DFT results

Within PBEsol, PbSnSi₆ (space group No. 111) (with the lattice vectors of SnGeSi₆) is found to have a calculated electronic band gap of 0.00 eV.